TeAsI (Cm), Pm order with 50% unlike pairs
functional: rev-vdW-DF2
total energy with respect to the P21/m-ordered phase: -4.330 meV per atom